orthorhombic HfTiGe<sub>2</sub>Si<sub>2</sub> [F222, no. 22] ((010)-plane biaxial strain: +1.6%) was studied in SCAN, where its computed bandgap equals 0.00 eV.